La7Pd2S2 [Imm2] by DFT (r2SCAN) -> first-neighbor distance r(La–Pd) 2.93 angstrom, first-neighbor distance r(La–S) 2.96 angstrom
C12H32Cl2MgN4O6 [P-1] by r2SCAN+rVV10 -> first-neighbor distance r(H–O) 0.98 angstrom, first-neighbor distance r(H–C) 1.09 angstrom, first-neighbor distance r(C–O) 1.24 angstrom, first-neighbor distance r(N–C) 1.33 angstrom, first-neighbor distance r(Mg–O) 2.02 angstrom, first-neighbor distance r(H–Cl) 2.13 angstrom